r2SCAN+rVV10 run on Cu9Sc5Se12 in Cm finished: K0 = 75 GPa
r2SCAN run on CaHfZrN3 in P-3m1 finished: K0 = 204 GPa
r2SCAN+rVV10 run on K5(O2)Br3 in #123 finished: K0 = 20 GPa
r2SCAN+rVV10 run on Mg3BiN in #194 finished: K0 = 77 GPa
r2SCAN+rVV10 run on InAl2BiSb2 in #44 finished: K0 = 50 GPa
PBEsol run on ScNbB2 in Amm2 finished: K0 = 186 GPa
r2SCAN run on LiLaMg2 in Fm-3m finished: K0 = 29 GPa
PBEsol run on TiV2C3 in P-3m1 finished: K0 = 308 GPa
PBEsol run on LiBe3Al2 in P63/mmc finished: K0 = 77 GPa
r2SCAN+D4 run on tungsten sulfoselenide in #58 finished: K0 = 53 GPa
r2SCAN run on TaBS in P-3m1 finished: K0 = 58 GPa
r2SCAN run on ordered Hf0.5Zr0.5Os in #123 finished: K0 = 227 GPa
r2SCAN+rVV10 run on CuSbSe in #62 finished: K0 = 61 GPa
r2SCAN run on Sn5SiO3 in #4 finished: K0 = 34 GPa
r2SCAN run on AgCu3Pd2O6 in #53 finished: K0 = 160 GPa
r2SCAN run on Li2CuSn in #216 finished: K0 = 58 GPa
r2SCAN run on Sc2ZrMo2C5 in #160 finished: K0 = 245 GPa
r2SCAN+rVV10 run on HgAsP in #160 finished: K0 = 30 GPa
r2SCAN run on aluminum arsenide finished: K0 = 76 GPa; vs lab value: bulk modulus = 77 GPa (zincblende)
r2SCAN run on NdPtSe3 in Cmcm finished: K0 = 94 GPa
r2SCAN run on ordered Sn0.3Ge0.5Si0.2O2 in #35 finished: K0 = 245 GPa
r2SCAN+rVV10 run on LiCuGa2 in #225 finished: K0 = 81 GPa
r2SCAN run on BaTa3Nb5O14 in #26 finished: K0 = 200 GPa
r2SCAN+rVV10 run on Ta2W3Si10 in I4/mmm finished: K0 = 220 GPa